First-principles data

At the ωB97M-V//ωB97X-D3(BJ) level, gaseous BeCl (name: beryllium monochloride) shows a Be 2s AO contribution to the ionized MO (vertical ionization) of 76 %, a Cl 3p AO contribution to the ionized MO (vertical ionization) of 8 %, a fraction of the vertically ionized orbital outside the occupied free-atom shells of 14 % and a r_rms of the orbital vacated on vertical ionisation of 1.5 Å.